According to r2SCAN, Bi7TaO16 (P-1) (temperature: 300) has a LTC in the direction of easiest heat flow at 300 K from the phonon Boltzmann equation at the r2SCAN level of 4.20 W/(m K), a Tr(κL)/3 of the isotopically pure material at 300 K (BTE, r2SCAN functional) of 3.28 W/(m K), a Γ_4ph/Γ_total of heat-carrying phonons at 300 K (r2SCAN, BTE) of 12.6 %, a thermal-conductivity-weighted median phonon mean free path at 300 K from r2SCAN BTE calculations of 15.6 nm, an aa component of the lattice thermal conductivity tensor at 300 K (BTE with r2SCAN force constants) of 3.25 W/(m K) and a lattice contribution to the thermal conductivity along b at 300 K (Boltzmann transport, r2SCAN meta-GGA) of 3.32 W/(m K).
At the HSE06 level, CNOF5 (P1) shows a calculated band gap Eg of 5.22 eV.
According to r2SCAN+U, GeO2 (I4/m) (spin polarization neglected) has a D_calc of 5.10 g/cm³. As measured, GeO2 (argutite, P42/mnm) has a density of 6.28 g/cm³ (from X-ray cell).
According to r2SCAN, Cr3Tc2C4 (P63/mmc) has an E_f of 0.05 eV per atom.
According to HSE06, In3Ir5S12 (C2/c) has a calculated band gap Eg of 1.54 eV.
According to strained cells' stresses (r2SCAN+rVV10), Sb2Se3 (P21/m) (temperature: 600, bands: hse06, carriers: electrons, doping: 19) has a longitudinal elastic constant cl (input to AMSET) of 48 GPa.
At the r2SCAN level, DyYO2S (P3m1) (temperature: 300) shows a r2SCAN BTE lattice thermal conductivity along c at 300 K of 10.45 W/(m K).
According to r2SCAN, NaFeNb2O6 (P4_2/nmc) (wavelength: 633, thickness: 10) has a CIELAB a* of -4, a b* of -11, a C* value in CIELAB colour space of 12, a total solar absorptance of a smooth, flat surface of 72 %, a T_vis (daylight, 10 nm thick film) of 90 % and an average 400–700 nm optical absorption per particle volume for a small spherical nanoparticle in water of 4.7 μm² per μm³.